Computed values

Calculations on atomic hydrogen adsorbed on the (111) surface of platinum (Fm-3m) (fcc-hollow adsorption of H midway between close-packed steps (type B, triangular microfacet), 3-fold coordinated by terrace Pt, H–H spacing 8.3 Å in the step direction, unreconstructed vicinal (332) with 12.8 Å terraces) with GGA-PBEsol yield a Δz above the unrelaxed top layer of the terrace of 0.95 Å and a minimum H-Pt distance of 1.82 Å.
With GGA-PBEsol, we obtain for atomic sulfur adsorbed on the (100) surface of copper (Fm-3m) (unreconstructed vicinal (9 -1 1) surface, steps along [011], terrace width 11.4 Å, one S per 7.6 Å of step length, S at a mid-terrace site coordinated to 4 terrace Cu) a Δz above the unrelaxed top layer of the terrace of 1.35 Å and a minimum S-Cu distance of 2.25 Å.